{"compound": "orthorhombic GaCuF4", "space_group": "Cmmm", "system": "pressure: 1 GPa", "method": "DFT-PBE", "remark": "doubtful", "N(E) within ~0.2 eV of EF [states/eV per atom]": 0.241}
{"compound": "TaTiW2", "space_group": "Pmmm", "method": "rSCAN", "N(E) within ~0.2 eV of EF [states/eV per atom]": 1.195, "mean Fermi speed [10⁵ m/s]": 4.584}
{"compound": "LuPdIn", "space_group": "P-62m", "method": "optB88-vdW", "N(E) within ~0.2 eV of EF [states/eV per atom]": 0.640}
{"compound": "orthorhombic Zn2HgSe3", "space_group": "Immm", "method": "DFT (LDA)", "N(E) within ~0.2 eV of EF [states/eV per atom]": 0.335}
{"compound": "CaCu5-type Co5Y", "method": "DFT (LDA)", "N(E) within ~0.2 eV of EF [states/eV per atom]": 1.736, "spin polarisation near the Fermi level [%]": -65.19, "maximum spin magnetic moment on a single atom [μ_B]": 1.377, "expt.": "ordered moment = 1.74 μB (CaCu5 type, for Co, neutron diffraction)"}
{"compound": "B1 silver fluoride", "method": "PBE+D3", "remark": "doubtful", "N(E) within ~0.2 eV of EF [states/eV per atom]": 0.152}
{"compound": "LaFe2P2", "space_group": "I4/mmm", "method": "DFT-PBEsol", "N(E) within ~0.2 eV of EF [states/eV per atom]": 0.694}
{"compound": "rhombohedral PbPd5Si", "space_group": "R3m", "method": "DFT-PBEsol", "N(E) within ~0.2 eV of EF [states/eV per atom]": 0.502}
{"compound": "L12 PdFe3", "system": "pressure: 3 GPa", "method": "DFT (r2SCAN)", "N(E) within ~0.2 eV of EF [states/eV per atom]": 0.855, "mean Fermi speed [10⁵ m/s]": 3.124, "spin polarisation near the Fermi level [%]": -72.70, "maximum spin magnetic moment on a single atom [μ_B]": 3.189}
{"compound": "WNbTe4", "system": "sheet, +4% biaxial strain in its plane", "method": "DFT (LDA)", "N(E) within ~0.2 eV of EF [states/eV per atom]": 0.681}
{"compound": "trigonal Ge2SbAuTe5", "space_group": "P3m1", "system": "biaxial ε∥ = +1%, (0001) plane", "method": "DFT (LDA)", "N(E) within ~0.2 eV of EF [states/eV per atom]": 0.594}
{"compound": "orthorhombic ordered Ba0.5Sr0.5RuO3", "space_group": "Amm2", "system": "biaxial ε∥ = +2.4%, (001) plane", "method": "DFT-PBEsol", "N(E) within ~0.2 eV of EF [states/eV per atom]": 0.618, "ΔE vs. the undeformed cell [meV per atom]": 13.93, "mean biaxial stress (tension positive) [GPa]": 7.699}